First-principles data

Task: estimate the r2SCAN+rVV10 result for the band of the bend of CH bonded to two C and Mo (mixed with the bend of CH bonded to two C and two Mo; the 2nd highest in wavenumber of 6 such; one mode per cell) at the reacting site after the step aniline → NHPh* + H* (aniline dissociates at a bond to H) on pristine Mo(110) slab (1.1 nm² cell) (remark: not checked against measurements; the product may have lower forms).
Answer: integrated IR absorption intensity per cell, polarised along the surface normal 0.1 km/mol

Q: What does GGA-PBEsol give for the band of the bend of CH bonded to two C and Ru (mixed with the C-C stretch of CH bonded to two C and Ru; the 2nd highest in wavenumber of 3 such; 3 modes per cell) at the reacting site before the step O-H* + O-Ru(EtCp)* → (O)2Ru* + EtCpH (earlier: Ru(EtCp)(dmpd) binds at O-H and loses dmpd as Hdmpd; dmpd = 2,4-dimethylpentadienyl) on a-SiO2 terminated by OH at an areal density of 4.1 nm⁻² (1.5 nm² cell) (remark: not checked against measurements; one small patch, and a learned potential made the glass; rough, from few k-points)?
A: The infrared band strength per cell, summed over the two in-plane axes is 26 km/mol.

Task: estimate the GGA-PBEsol result for the band of the rock of NH2 bonded to Si (4 modes per cell) on Si(100)-(2×1), with one NH2 and one H on each dimer, and every NH2 on the same side of the row (1.2 nm² cell) (remark: not checked against measurements).
Answer: integrated IR absorption intensity per cell, polarised along the surface normal 0.0 km/mol

Q: What does r2SCAN+rVV10 give for the band of the symmetric C-H stretch of CH2 bonded to C and S (one mode per cell) at the reacting site after the step EtSH → SEt* + H* (EtSH dissociates at a bond to H) on pristine W(110) slab (1.1 nm² cell) (remark: not checked against measurements; the product may have lower forms)?
A: The integrated IR absorption intensity per cell, polarised along the surface normal is 1.4 km/mol.

Q: What does rev-vdW-DF2 give for the band of the wag of NH2 bonded to Hf and Si (mixed with the twist of NH2 bonded to Hf and Si; the highest in wavenumber of 3 such; one mode per cell) at the reacting site before the step N-H* + N-HfCl3* → (N)2HfCl2* + HCl (earlier: HfCl4 binds at N-H and loses Cl as HCl) on β-Si3N4(0001) with NH2 and NH coverages of 6.0 and 6.0 nm⁻² (1.5 nm² cell) (remark: not checked against measurements)?
A: The integrated IR absorption intensity per cell, polarised along the surface normal is 32 km/mol.

Q: What does rev-vdW-DF2 give for the band of the rock of CH2 bonded to C and S (mixed with the rock of CH3 bonded to C; one mode per cell) at the reacting site after the step EtSH → SEt* + H* (EtSH dissociates at a bond to H) on bare Cu(111) (0.9 nm² cell) (remark: not checked against measurements; the product may have lower forms)?
A: The integrated IR absorption intensity per cell, polarised along the surface normal is 1.2 km/mol.

Task: estimate the GGA-PBEsol result for the band of the bend of OH bonded to two Zn (one mode per cell) at the reacting site before the step O-H* + HfCl4 → O-HfCl3* + HCl on amorphous InGaZnO4 with 6.9 OH per nm² (1.2 nm² cell) (remark: not checked against measurements; one small patch, and a learned potential made the glass; rough, from few k-points).
Answer: infrared band strength per cell, summed over the two in-plane axes 140 km/mol

Task: estimate the r2SCAN+rVV10 result for the band of the Al-O stretch of OH bonded to two Al and Ru (one mode per cell) at the reacting site after the step Ru(chd)(CO)3 → Ru(chd)(CO)2* + CO (chd = 1,3-cyclohexadiene) on hydroxylated alpha-Al2O3 (0001) carrying 15.3 × 10¹⁴ bridging OH/cm² (1.4 nm² cell) (remark: not checked against measurements; the product may have lower forms; less sure, as it couples to atoms that were held).
Answer: integrated IR absorption intensity per cell, polarised along the surface normal 0.6 km/mol